Formula  Space group  Functional  Formation energy [eV atom⁻¹]  measured
NiSi2  Fm-3m  RPBE on rescaled r2SCAN geometries  -0.31  formation enthalpy -86.5 kJ/mol (298 K)